At the RPBE on rescaled rev-vdW-DF2 geometries level, Al_Ru in Ru(0001) (site depth 4.2 Å) (remark: the same calculation in rev-vdW-DF2 missed its lab check on pure metals) shows a substitution energy E_sub (Al on the Ru site, elemental solid reference states) of -0.64 eV.

At the r²SCAN+rVV10 on rescaled rev-vdW-DF2 geometries level, a substitutional O atom in the top layer of W(100) (O moves off-site on relaxation) (remark: the same calculation in rev-vdW-DF2 missed its lab check on pure metals; metastable, as the impurity lies lower away from the site) shows an O-for-W substitutional energy with μ(O) = E(H₂O, gas) − E(H₂, gas) and μ(W) = E(solid W) per atom of -0.80 eV and a segregation energy E_seg with respect to the same type of site at a depth of 4.6 Å (negative if this site is favoured) of -4.42 eV.

According to rev-vdW-DF2, W in place of one Pd atom in the top plane of the Pd(111) surface (remark: this method missed its lab check on pure metals) has a substitution energy E_sub (W on the Pd site, elemental solid reference states) of -0.53 eV and a segregation energy E_seg with respect to the same type of site at a depth of 4.5 Å (negative if this site is favoured) of 0.93 eV.

At the BEEF-vdW on rescaled rev-vdW-DF2 geometries level, P in place of one N atom 2.4 Å below the N-terminated ε-TaN(10-11) surface (remark: the same calculation in rev-vdW-DF2 missed its lab check on pure metals) shows a substitution energy (P taken from gaseous PH3 minus 3/2 H2, N returned to gaseous NH3 minus 3/2 H2) of 2.69 eV and a segregation energy E_seg with respect to the same type of site at a depth of 4.8 Å (negative if this site is favoured) of -0.17 eV.

According to BEEF-vdW on rescaled rev-vdW-DF2 geometries, Ge in place of one Ir atom 4.4 Å below the Ir(111) surface (remark: the same calculation in rev-vdW-DF2 missed its lab check on pure metals) has a substitution energy E_sub (Ge on the Ir site, elemental solid reference states) of 0.57 eV.

According to RPBE on r²SCAN geometries, substitutional Ru on the Ta site in amorphous TaN (average over sites) (remark: not checked against measurements; a learned potential made the glass) has a substitution energy with bulk Ru and bulk Ta as reference states of 2.24 eV.

According to BEEF-vdW on rescaled rev-vdW-DF2 geometries, Pt_Ti in Ti(0001) (site depth 2.2 Å) (remark: the same calculation in rev-vdW-DF2 missed its lab check on pure metals; magnetic, but relaxed without spin) has a substitution energy E_sub (Pt on the Ti site, elemental solid reference states) of -1.40 eV and a segregation energy E_seg with respect to the same type of site at a depth of 4.5 Å (negative if this site is favoured) of 0.28 eV.

At the RPBE on r²SCAN geometries level, Be on Ta's site in amorphous TaN (mean over sites) (remark: not checked against measurements; a learned potential made the glass) shows a substitution energy with bulk Be and bulk Ta as reference states of 0.47 eV.

According to r²SCAN+rVV10 on rescaled rev-vdW-DF2 geometries, substitutional Ta at the Mo site 1.7 Å below the Si-terminated (101̄1) surface of hexagonal MoSi₂ (remark: the same calculation in rev-vdW-DF2 missed its lab check on pure metals) has a substitution energy E_sub (Ta on the Mo site, elemental solid reference states) of -0.07 eV and a segregation energy E_seg with respect to the same type of site at a depth of 4.6 Å (negative if this site is favoured) of -0.16 eV.

At the RPBE on rescaled rev-vdW-DF2 geometries level, the H_Al defect 4.9 Å beneath the Al/Sc-terminated (111) surface of Al₃Sc (H sits at the side of the vacancy, whose formation is included) (remark: the same calculation in rev-vdW-DF2 missed its lab check on pure metals) shows a substitution energy (H taken from gaseous ½ H2, Al returned to solid Al) of 1.65 eV.

At the RPBE on rescaled rev-vdW-DF2 geometries level, the CoAl(110) slab with one Sn atom substituted at the Co site 2.1 Å below its Al/Co-terminated surface (remark: the same calculation in rev-vdW-DF2 missed its lab check on pure metals; metastable, as a structure with a displaced host atom lies over 1 eV lower) shows a substitution energy (Sn taken from solid α-Sn, Co returned to ferromagnetic solid Co) of 2.76 eV and a segregation energy E_seg with respect to the same type of site at a depth of 4.1 Å (negative if this site is favoured) of -1.13 eV.

At the BEEF-vdW on rescaled rev-vdW-DF2 geometries level, As in place of one Cu atom in the top plane of the Cu(110) surface (remark: the same calculation in rev-vdW-DF2 missed its lab check on pure metals) shows a reaction energy of As-for-Cu substitution by AsH₃ gas, with 3/2 H₂(g) and solid Cu as by-products of -1.58 eV and a segregation energy E_seg with respect to the same type of site at a depth of 3.7 Å (negative if this site is favoured) of -1.18 eV.

According to BEEF-vdW on rescaled rev-vdW-DF2 geometries, Mo_Rh in Rh(111) (site depth 4.3 Å) (remark: the same calculation in rev-vdW-DF2 missed its lab check on pure metals) has a substitution energy E_sub (Mo on the Rh site, elemental solid reference states) of -0.97 eV.

According to rev-vdW-DF2, the Mg_Co defect 3.0 Å beneath the Co/Si-terminated (100) surface of CoSi (remark: this method missed its lab check on pure metals; the clean slab may be magnetic) has a substitution energy ΔE_sub (Mg source: solid Mg, Co sink: bulk ferromagnetic Co) of 1.81 eV.

According to rev-vdW-DF2, Al-terminated γ-TiAl(110) with one Al atom replaced by F at a depth of 5.5 Å (planes indexed using the cell with four atoms, the fluorine atom shifts off its site when relaxed) (remark: this method missed its lab check on pure metals) has a substitution energy of F for Al (F referenced to gas-phase HF minus ½ H₂, Al to solid Al) of 1.57 eV.

According to rev-vdW-DF2, Sn_Nb in Nb(110) (site depth 4.6 Å) (remark: this method missed its lab check on pure metals) has a substitution energy E_sub (Sn from solid α-Sn, Nb to solid Nb) of -0.69 eV.